Relaxed structures from a DFT study of these cases:
- the reaction Co(HCOO)* + HCOOH(g) → Co(HCOO)2* + 0.5 H2(g) at the added Co atom (originally bonded to 3 Co) on Co(0001) with an adatom
- the reaction Co(HCOO)2* → Co(HCOO)2(g) at the added Co atom (originally bonded to 3 Co) on Co(0001) with an adatom
- the reaction Co* + 2 HCOOH(g) → Co(HCOO)2(g) + H2(g) at the added Co atom (originally bonded to 3 Co) on Co(0001) with an adatom
- the etch reaction Co(s) + 2 HCOOH(g) → Co(HCOO)2(g) + H2(g) of bulk Co (P63/mmc)
- the added Co atom (originally bonded to 3 Co) carrying 1 HCOO on Co(0001) with an adatom
- the added Co atom (originally bonded to 3 Co) carrying 2 HCOO on Co(0001) with an adatom

They can include metastable forms and reference structures, such as a clean host or a free molecule. Learned potentials proposed many of the starting structures, and made any amorphous part.

A slab (C2Co76H2O4, net moment 133.9 μB), relaxed in r2SCAN+rVV10 with the first 25 atoms held:
84
Lattice="12.3167 0 0 6.1583 10.6666 0 0 0 25" pbc="T T F"
Co 0 0 6
Co 2.463 0 6
Co 4.927 0 6
Co 7.39 0 6
Co 9.853 0 6
Co 1.232 2.133 6
Co 3.695 2.133 6
Co 6.158 2.133 6
Co 8.622 2.133 6
Co 11.085 2.133 6
Co 2.463 4.267 6
Co 4.927 4.267 6
Co 7.39 4.267 6
Co 9.853 4.267 6
Co 12.317 4.267 6
Co 3.695 6.4 6
Co 6.158 6.4 6
Co 8.622 6.4 6
Co 11.085 6.4 6
Co 13.548 6.4 6
Co 4.927 8.533 6
Co 7.39 8.533 6
Co 9.853 8.533 6
Co 12.317 8.533 6
Co 14.78 8.533 6
Co 2.468 1.416 7.948
Co 4.917 1.419 7.918
Co 7.409 1.42 7.913
Co 12.326 1.426 7.947
Co 8.606 3.57 7.948
Co 11.1 3.574 7.899
Co 13.544 3.578 7.925
Co 7.395 5.648 7.935
Co 4.916 5.661 7.946
Co 6.172 7.803 7.943
Co 8.62 7.849 7.894
Co 11.082 7.823 7.943
Co 13.553 7.822 7.949
Co 16.025 7.835 7.922
Co 12.321 9.984 7.944
Co 9.863 1.415 7.959
Co 3.696 3.58 7.963
Co 6.152 3.559 8.008
Co 9.868 5.701 7.965
Co 12.316 5.748 8.041
Co 14.767 5.714 7.964
Co 7.403 9.973 7.955
Co 9.832 9.979 7.957
Co 14.814 9.974 7.952
Co 17.242 9.962 7.951
Co 12.315 4.24 9.846
Co 8.55 6.47 9.843
Co 12.314 -0.001 9.935
Co 1.261 2.124 9.894
Co 3.719 2.124 9.909
Co 6.168 2.066 9.865
Co 8.612 2.113 9.915
Co 11.077 2.105 9.9
Co 2.507 4.239 9.895
Co 9.86 4.189 9.871
Co 3.692 6.394 9.882
Co 6.136 6.455 9.852
Co 9.843 8.535 9.912
Co 12.309 8.514 9.877
Co 14.772 8.534 9.901
Co 7.39 8.593 9.913
Co 17.225 8.561 9.909
Co 11.062 10.631 9.914
Co 13.57 10.629 9.913
Co 2.463 0.017 9.998
Co 16.014 10.665 9.992
Co 4.953 4.282 10.109
Co 7.455 4.304 10.137
Co 11.006 6.377 10.147
Co 13.562 6.365 10.167
Co 9.226 5.41 11.693
O 6.302 4.335 11.802
O 11.123 6.098 12.189
O 13.355 6.149 12.153
C 12.268 6.044 12.748
C 6.748 4.761 12.911
O 7.916 5.17 13.116
H 6.05 4.761 13.756
H 12.279 5.903 13.836

A slab (C2Co76H2O4, net moment 133.7 μB), relaxed in r2SCAN+rVV10 with the first 25 atoms held:
84
Lattice="12.3167 0 0 6.1583 10.6666 0 0 0 25" pbc="T T F"
Co 0 0 6
Co 2.463 0 6
Co 4.927 0 6
Co 7.39 0 6
Co 9.853 0 6
Co 1.232 2.133 6
Co 3.695 2.133 6
Co 6.158 2.133 6
Co 8.622 2.133 6
Co 11.085 2.133 6
Co 2.463 4.267 6
Co 4.927 4.267 6
Co 7.39 4.267 6
Co 9.853 4.267 6
Co 12.317 4.267 6
Co 3.695 6.4 6
Co 6.158 6.4 6
Co 8.622 6.4 6
Co 11.085 6.4 6
Co 13.548 6.4 6
Co 4.927 8.533 6
Co 7.39 8.533 6
Co 9.853 8.533 6
Co 12.317 8.533 6
Co 14.78 8.533 6
Co 4.929 1.424 7.937
Co 12.31 1.395 7.936
Co 6.157 3.55 7.92
Co 11.082 3.575 7.945
Co 7.389 5.671 7.888
Co 12.336 5.668 7.869
Co 14.786 5.654 7.945
Co 8.625 7.838 7.932
Co 15.999 7.808 7.926
Co 11.067 7.865 7.942
Co 7.379 9.935 7.935
Co 14.778 9.945 7.9
Co 17.22 9.91 7.949
Co 2.434 1.411 7.96
Co 7.408 1.423 7.956
Co 9.833 1.417 7.953
Co 3.695 3.514 7.96
Co 8.666 3.536 8.026
Co 13.572 3.547 7.954
Co 4.938 5.658 7.969
Co 9.853 5.688 7.958
Co 6.167 7.787 7.967
Co 13.508 7.82 7.987
Co 12.303 9.934 7.958
Co 9.822 9.95 7.961
Co 7.356 4.293 9.847
Co 11.237 6.455 9.808
Co 7.389 0.01 9.862
Co 9.86 0.044 9.896
Co 12.317 0.011 9.906
Co 3.657 2.127 9.928
Co 6.136 2.143 9.885
Co 11.065 2.179 9.868
Co 13.531 2.169 9.913
Co 4.896 4.269 9.941
Co 12.328 4.297 9.919
Co 3.711 6.412 9.915
Co 6.131 6.433 9.95
Co 8.534 6.441 9.884
Co 13.615 6.412 9.91
Co 4.953 8.552 9.932
Co 14.796 8.565 9.876
Co 8.642 10.66 9.936
Co 11.075 10.656 9.891
Co 2.487 4.256 9.956
Co 9.837 8.463 10.038
Co 7.391 8.571 9.958
Co 9.87 4.374 10.134
Co 8.592 2.156 10.189
Co 12.314 8.55 10.303
Co 10.025 6.429 11.642
O 8.553 2.44 12.162
O 9.607 4.408 12.158
O 12.34 8.67 12.242
C 9.005 3.449 12.738
O 10.828 7.261 13.158
C 11.74 8.134 13.201
H 8.888 3.522 13.827
H 12.039 8.462 14.205

A slab (C2Co76H2O4, net moment 133.5 μB), relaxed in r2SCAN+rVV10 with the first 25 atoms held:
84
Lattice="12.3167 0 0 6.1583 10.6666 0 0 0 25" pbc="T T F"
Co 0 0 6
Co 2.463 0 6
Co 4.927 0 6
Co 7.39 0 6
Co 9.853 0 6
Co 1.232 2.133 6
Co 3.695 2.133 6
Co 6.158 2.133 6
Co 8.622 2.133 6
Co 11.085 2.133 6
Co 2.463 4.267 6
Co 4.927 4.267 6
Co 7.39 4.267 6
Co 9.853 4.267 6
Co 12.317 4.267 6
Co 3.695 6.4 6
Co 6.158 6.4 6
Co 8.622 6.4 6
Co 11.085 6.4 6
Co 13.548 6.4 6
Co 4.927 8.533 6
Co 7.39 8.533 6
Co 9.853 8.533 6
Co 12.317 8.533 6
Co 14.78 8.533 6
Co 2.501 1.42 7.944
Co 9.873 1.404 7.941
Co 12.343 1.403 7.931
Co 11.121 3.546 7.911
Co 3.723 3.551 7.931
Co 8.614 3.559 7.94
Co 4.948 5.689 7.934
Co 7.374 5.671 7.921
Co 14.787 5.694 7.936
Co 8.634 7.844 7.881
Co 13.551 7.826 7.927
Co 12.346 9.949 7.943
Co 14.79 9.931 7.948
Co 9.862 9.976 7.943
Co 17.248 9.965 7.94
Co 4.963 1.429 7.964
Co 7.395 1.411 7.967
Co 6.184 3.536 8.026
Co 13.537 3.559 7.967
Co 9.859 5.7 7.966
Co 12.282 5.685 8.017
Co 6.19 7.822 7.967
Co 11.087 7.798 7.969
Co 16.037 7.836 7.951
Co 7.432 9.97 7.976
Co 9.875 4.212 9.837
Co 8.546 6.482 9.842
Co 1.256 2.106 9.883
Co 3.709 2.115 9.909
Co 8.667 2.092 9.868
Co 11.11 2.122 9.874
Co 2.486 4.255 9.868
Co 4.896 4.308 9.882
Co 13.544 6.423 9.875
Co 16.02 6.426 9.89
Co 4.93 8.541 9.92
Co 9.835 8.536 9.906
Co 12.277 8.521 9.917
Co 14.753 8.538 9.912
Co 7.374 8.567 9.95
Co 15.994 10.633 9.927
Co 11.092 10.658 9.908
Co 13.553 10.665 9.927
Co 18.471 10.664 9.914
Co 2.471 0.012 9.974
Co 6.146 6.413 9.961
Co 6.182 2.127 10.089
Co 7.434 4.312 10.113
Co 12.347 4.277 10.071
Co 10.993 6.4 10.261
Co 9.105 5.352 11.685
O 6.779 3.325 11.767
O 12.558 4.338 12.076
O 10.984 5.916 12.309
C 11.821 5.057 12.768
C 7.301 3.546 12.902
O 8.211 4.377 13.129
H 6.914 2.961 13.745
H 11.874 4.967 13.86

A slab (C2Co76H2O4, net moment 133.3 μB), relaxed in r2SCAN+rVV10 with the first 25 atoms held:
84
Lattice="12.3167 0 0 6.1583 10.6666 0 0 0 25" pbc="T T F"
Co 0 0 6
Co 2.463 0 6
Co 4.927 0 6
Co 7.39 0 6
Co 9.853 0 6
Co 1.232 2.133 6
Co 3.695 2.133 6
Co 6.158 2.133 6
Co 8.622 2.133 6
Co 11.085 2.133 6
Co 2.463 4.267 6
Co 4.927 4.267 6
Co 7.39 4.267 6
Co 9.853 4.267 6
Co 12.317 4.267 6
Co 3.695 6.4 6
Co 6.158 6.4 6
Co 8.622 6.4 6
Co 11.085 6.4 6
Co 13.548 6.4 6
Co 4.927 8.533 6
Co 7.39 8.533 6
Co 9.853 8.533 6
Co 12.317 8.533 6
Co 14.78 8.533 6
Co 7.387 1.419 7.944
Co 9.866 1.423 7.942
Co 3.72 3.544 7.921
Co 13.543 3.55 7.895
Co 11.055 3.552 7.941
Co 9.852 5.676 7.936
Co 6.135 7.837 7.931
Co 8.602 7.83 7.935
Co 11.047 7.836 7.921
Co 14.783 9.939 7.949
Co 7.396 9.98 7.946
Co 12.323 9.969 7.936
Co 17.251 9.974 7.936
Co 4.957 1.432 7.952
Co 12.31 1.447 7.965
Co 2.468 1.452 7.964
Co 6.185 3.535 7.953
Co 8.616 3.559 8.032
Co 4.924 5.709 7.964
Co 7.386 5.683 7.952
Co 12.307 5.685 7.961
Co 14.78 5.697 7.991
Co 13.535 7.792 7.953
Co 15.999 7.793 7.961
Co 9.832 9.973 7.959
Co 2.483 4.201 9.842
Co 8.639 6.455 9.849
Co 2.466 0.017 9.928
Co 4.932 0.019 9.903
Co 7.383 0.015 9.925
Co 9.867 0 9.91
Co 12.314 0.009 9.913
Co 1.238 2.097 9.935
Co 3.736 2.113 9.931
Co 8.643 2.076 9.905
Co 12.364 4.213 9.892
Co 4.966 4.263 9.888
Co 6.152 6.401 9.894
Co 11.086 6.454 9.907
Co 7.391 8.545 9.881
Co 12.334 8.535 9.89
Co 17.234 8.528 9.895
Co 9.875 8.565 9.926
Co 14.786 8.569 9.882
Co 6.182 2.14 9.951
Co 11.101 2.129 9.957
Co 7.392 4.285 10.079
Co 9.939 4.305 10.099
Co 3.708 6.401 10.092
Co 13.49 6.393 10.115
O 8.713 4.282 11.712
O 14.716 6.133 11.701
Co 11.681 5.297 11.755
C 14.32 5.679 12.827
C 9.106 4.684 12.857
O 10.262 5.064 13.123
O 13.148 5.355 13.093
H 15.085 5.582 13.607
H 8.356 4.681 13.656
